Formula, Space group, Case, Functional, Remark, Result
IGZO (InGaZnO4), "P2/m, No. 10", "phosphorus substituting for oxygen (PO), q = -1 defect on the O lattice site having 1 Zn at d = 1.98 Å and 3 In at d = 2.15–2.17 Å, Ga/Zn row-ordered cell", r2SCAN meta-GGA, such values missed their lab check, "initial-state shift in O 1s core-electron binding energy (ΔCEBE) from its perfect-crystal value, for a single atom 3.0 Å from the defect center -0.45 eV; oxygen 1s initial-state core-level shift (CLS) in binding energy with respect to the pristine crystal, for the one atom with the lower value among 2 inequivalent types 3.1 Å from the center of the defect -0.61 eV; O 1s BE(defective) − BE(pristine), initial state only, 2-atom mean for the higher-valued of 2 kinds of site at 3.1 Å from the defect centre -0.34 eV; initial-state O 1s core-level binding-energy shift relative to the perfect crystal, averaged over 2 atoms 3.2 Å from the defect center -0.53 eV; initial-state O 1s core-level binding-energy shift relative to the perfect crystal, averaged over 5 atoms 3.4 Å from the defect center -0.44 eV; initial-state shift in O 1s core-electron binding energy (ΔCEBE) from its perfect-crystal value, for a single atom 4.2 Å from the defect center 0.00 eV"
a shorted capacitor of polar (Pca21) Hf0.5Zr0.5O2 (001) between W(110) electrodes, -, "8 cation planes thick, ordered alloy, bcc W strained to fit the film, abrupt single-domain model, polarization counted from cubic fluorite, with 1/2 H added for each outermost cation at its top interface, polarized toward the top interface, at the interface that the polarization points toward", r2SCAN+rVV10, not checked against measurements, greatest out-of-plane protrusion of the film's O atoms past its interfacial cation layer 0.89 Å
clean monoclinic HfO2(001) surface, -, "Mo atom (bonded to 2 O and 2 Cl, and to 2 O of the surface) of intact adsorbed MoO2Cl2, adsorbed at an areal density of 0.95/nm²", r2SCAN+rVV10, "the surface is metastable, as it has a lower form; partly dissociated, with a bond stretched by over 18%; at best metastable, as a reacted form is lower; a bond of the surface opens", vertical position with respect to the top non-H surface atom prior to adsorption 1.5 Å
Si(001)-(2×1) with no spectator adsorbates around the reaction site, -, "reaction Br* + H* → HBr(g) (recombinative desorption) at neighbouring atoms of two dimers in one row (Si-Br and Si-H), surface cell area 2.36 nm²", r2SCAN+rVV10, the reference surface relaxed to a lower form, zero-point energy correction to the reaction energy to the separated products -0.09 eV
conversion of In(OH)2(OIn(OH)2(H2O))(H2O) into In(OH)2(ONH2)(H2O) and In(OH)3(H2O) by reaction with NH2OH in water, -, "undissociated species, c = 1 mol/L, pure H2O as implicit solvent only", LC-ωPBE-D3(BJ)/SMD//B3LYP-D4, checked against only a few measurements, ΔrG(25 °C) 17.6 kJ mol⁻¹
zinc blende gallium arsenide, -, "interstitial copper atom (Cu_i), charge +1, atom: As with 1 Cu at 2.50 Å and 4 Ga at 2.50 Å, 2.5 Å from the defect", r2SCAN meta-GGA, -, net Bader charge on As in the ground state -0.72 e; change in As Bader charge relative to the perfect crystal -0.05 e
clean Ru(0001), -, "C atom (bonded to 2 H and 2 C; one of 2 alike) of intact adsorbed tricarbonyl(1,3-cyclohexadiene)ruthenium, adsorbed at an areal density of 0.99/nm²", PBEsol ΔSCF on r2SCAN+rVV10 geometries, "not checked against measurements; at best metastable, as a reacted form is lower; a charge-transfer final state, so the main line may lie higher", "core-level C 1s binding-energy shift (relative to C bonded to 2 H and 2 C in gaseous Ru(chd)(CO)3, after adding the adsorbate-free surface's work function) -0.75 eV"
hydroxylated α-quartz SiO2(0001) (9.7 geminal silanols/nm²), -, "etch step (*O)2SiF2 + COF2(g) → (*O)SiF3 + *OCOF (COF2 breaking the Si-O back bond), 1.44 nm² supercell", rev-vdW-DF2//r2SCAN+rVV10, not checked against measurements; other bonds change too, reaction energy at the most favourable site found (product relative to separated reactants) 0.41 eV
gas-phase DEA channel TaCl5(py) + e⁻ → Cl⁻ + TaCl4(py), -, py: pyridine, PBE0-D3(BJ)//ωB97X-D3(BJ), not checked against measurements, 0 K thermochemical limit for the reaction 0.21 eV
the reaction C2H4* → CH2CH* + H* on Mo(110) precovered with 8.0 O per nm², -, 1.12 nm² cell, r2SCAN+rVV10//rev-vdW-DF2, "the same calculation in rev-vdW-DF2 missed its lab check on clean surfaces' barriers; the layer rearranges into a higher form than its reference, and a lower one may exist; any barrier to entering the layer is left out", "apparent activation barrier, referenced to the gas-phase reactant -0.71 eV"
isolated slab with 6 metal-atom layers built from bulk ferroelectric Pca21 Hf0.5Zr0.5O2 in the (001) orientation, -, "c as the polar axis, Hf and Zr alternating plane by plane, 1 by 2 supercell of area 53 Å² with 1 O²⁻ shifted to its positive face from its negative face", PBEsol on r2SCAN+rVV10 geometries, "not checked against measurements; it may have no barrier to the lower form; rough, as the bare film leaves this phase; only metastable", "reaction energy ΔEr for placing charges on the bare slab's two surfaces (per pair, exothermic if negative) 1.832 eV"
4H-silicon carbide, -, "nickel substituting for carbon (NiC), 1×10²⁰ cm⁻³ neutral defects on carbon k sites in 4H, averaged over crystal directions", r2SCAN + T-matrix and Boltzmann transport, this method missed its lab check, κph at T = 200 K 179 W/m-K; κph at T = 400 K 95.4 W/m-K; κph at T = 600 K 69.8 W/m-K